{"formula": "Ti4BaTe8", "sg": "R-3m", "xc": "r2SCAN+rVV10", "density of states at the Fermi energy [per eV per atom]": 0.56}
{"formula": "Sr4MnFe3O12", "sg": "Im-3m", "xc": "r2SCAN+U", "imaginary dielectric function ε2 (interband only) at 3 eV": 8.7, "imaginary dielectric function ε2 (interband only) at 5 eV": 1.9}
{"formula": "PuMn2CaO6", "sg": "R3", "xc": "r2SCAN+U", "first-neighbor distance r(Mn–O) [Å]": 1.95, "first-neighbor distance r(Pu–O) [Å]": 2.25, "first-neighbor distance r(Ca–O) [Å]": 2.33}
{"formula": "edenharterite PbTlAs3S6", "xc": "r²SCAN", "c-axis hole effective mass [m0]": 3.7, "m*h,a [m0]": 4.5, "hole effective mass along b [m0]": 4.7}
{"formula": "Nb2MoRu", "sg": "P4/mmm", "xc": "r²SCAN", "magnitude of the Mo quadrupole coupling constant [MHz]": 3.30, "highest Mo NQR frequency [MHz]": 0.990, "electric field gradient Vzz at Ru [×10²¹ V/m²]": -4.89, "EFG asymmetry parameter η at the Ru site": 0.00, "magnitude of the Ru quadrupole coupling constant [MHz]": 54.4, "highest Ru NQR frequency [MHz]": 16.3}
{"formula": "ordered Rb0.5K0.5ScS2", "sg": "P-6m2", "xc": "r²SCAN", "heat of formation [eV per atom]": -2.01}
{"formula": "KMgNiAtO6", "sg": "P312", "xc": "r2SCAN+U", "density-of-states mass of conduction electrons [m0]": 1.0, "conduction band effective density of states Nc at 300 K [cm⁻³]": 2.6e+19, "energy separation to the next conduction band of the same spin [eV]": 0.37, "hole effective mass mh* [m0]": 13, "mh* (DOS) [m0]": 15, "effective density of states in the valence band at 300 K [cm⁻³]": 1.5e+21}
{"formula": "FeCoRhPt", "sg": "I-4m2", "xc": "r²SCAN", "magnetic moment [μB/atom]": 1.65}
{"formula": "Ni9VSc2", "sg": "P4/mmm", "xc": "r²SCAN", "magnetic moment [μB/atom]": 0.02}
{"formula": "Al8MoSc3", "sg": "R3m", "xc": "r²SCAN", "average Bader volume per Sc atom [Å3]": 12.2, "average Bader volume per Mo atom [Å3]": 23.0, "average Bader volume per Al atom [Å3]": 18.0}
{"formula": "AlGaPt2La", "sg": "P4/nmm", "xc": "r²SCAN", "electric field gradient Vzz at La [×10²¹ V/m²]": 5.63, "EFG asymmetry parameter η at the La site": 0.00, "magnitude of the La quadrupole coupling constant [MHz]": 28.0, "highest La NQR frequency [MHz]": 6.01, "electric field gradient Vzz at Ga [×10²¹ V/m²]": -2.00, "EFG asymmetry parameter η at the Ga site": 0.00}
{"formula": "Cu2IrS4", "sg": "Imma", "xc": "r²SCAN", "average interband contribution to Im(ε) in the 800–2500 nm range": 21}